Calculated properties

Task: estimate the r2SCAN result for B7Ga24N32W (P1, triclinic).
Answer: calculated band gap 0.6 eV

Q: What does HSE06 give for Lu2O4Sr (Cmcm, orthorhombic)?
A: The calculated band gap is 4.7 eV.

Task: estimate the HSE06 result for MgN4Ta2 (Cmcm, orthorhombic).
Answer: calculated band gap 1.3 eV

Q: What does r2SCAN give for C16Nb8Ta7Tl (P-1, triclinic)?
A: The calculated band gap is 0.0 eV.

Q: What does r2SCAN give for O6SiSrTe (P312, trigonal)?
A: The calculated band gap is 4.3 eV.

Task: estimate the DD-RSH-CAM with spin-orbit coupling result for BaWN3 (P21/c).
Answer: calculated band gap 2.4 eV

Task: estimate the r2SCAN result for Al2BFe2La (P4/mmm, tetragonal).
Answer: calculated band gap 0.0 eV

Q: What does G0W0 with spin-orbit coupling give for O2SeY2 (P-3m1, trigonal)?
A: The calculated band gap is 3.8 eV.

Task: estimate the HSE06 result for Ho2MgO6Ti (P21/c, monoclinic) (remark: 4f levels left out).
Answer: calculated band gap 5.1 eV

Task: estimate the PBE0 result for Al24B7CoN32 (P1, triclinic).
Answer: calculated band gap 2.8 eV

Q: What does HSE06 give for LiNdO8S2 (P-1, triclinic) (remark: 4f levels left out)?
A: The calculated band gap is 7.1 eV.

Task: estimate the HSE06 result for gasparite-(La) (AsLaO4).
Answer: calculated band gap 6.3 eV

Task: estimate the r2SCAN+rVV10 result for trirutile NiO6Ta2.
Answer: calculated band gap 2.8 eV

Task: estimate the r2SCAN result for LaSSe (P21/c, monoclinic).
Answer: calculated band gap 0.1 eV

Task: estimate the HSE06 result for BaTe3 (P-421m, tetragonal).
Answer: calculated band gap 1.5 eV

Task: estimate the HSE06 result for MgZrO3 (I4/mcm).
Answer: calculated band gap 3.6 eV

Task: estimate the LDA result for ordered Hg0.8Cd0.2Se (I-4m2, tetragonal).
Answer: calculated band gap 0.0 eV

Q: What does HSE06 give for BaPb2(SO4)3 (P1)?
A: The calculated band gap is 5.9 eV.

Q: What does r2SCAN+rVV10 give for MgO6Sr2Te (C2/m, monoclinic)?
A: The calculated band gap is 3.6 eV.

Q: What does r2SCAN give for HoGa3 (P63/mmc) (remark: 4f levels left out)?
A: The calculated band gap is 0.0 eV.

Task: estimate the HSE06 with spin-orbit coupling result for Bi2Pd2Sr (P21/m, monoclinic).
Answer: calculated band gap 0.0 eV
Experiment gives Bi2Pd2Sr (CaBe2Ge2 type, P4/nmm) a band gap of 0 eV (a metal, no gap).

Task: estimate the HSE06 result for SeSiY2 (I41/amd, tetragonal).
Answer: calculated band gap 0.0 eV

Task: estimate the HSEsol result for Hf3O32Sr24V (P4/mmm, tetragonal).
Answer: calculated band gap 3.1 eV

Task: estimate the r2SCAN+U+rVV10 result for FeIrBr6 (P-31c).
Answer: calculated band gap 1.2 eV

Q: What does GW (G₀W₀@r2SCAN) give for Na2Se3Zr (C2/m, monoclinic) (start: r²SCAN)?
A: The calculated band gap is 2.6 eV.

Task: estimate the GW (G₀W₀@r2SCAN) result for MgP4Si2Zn (I-4, tetragonal) (start: r²SCAN).
Answer: calculated band gap 2.2 eV

Q: What does HSE06 give for Ca4O5Zn (I4, tetragonal)?
A: The calculated band gap is 4.9 eV.

Q: What does B3LYP give for CrSn15O32 (Fmmm)?
A: The calculated band gap is 2.8 eV.

Task: estimate the r2SCAN result for Zr2CrFe3 (Amm2).
Answer: calculated band gap 0.0 eV

Q: What does HSE06 give for O2Sm2Te (I4/mmm, tetragonal) (remark: 4f levels left out)?
A: The calculated band gap is 2.1 eV.

Q: What does HSE06 give for K2MgS4Sn (I-4, tetragonal)?
A: The calculated band gap is 3.6 eV.

Task: estimate the r2SCANh result for O48Pb16Ti15W (Fm-3m, cubic).
Answer: calculated band gap 0.0 eV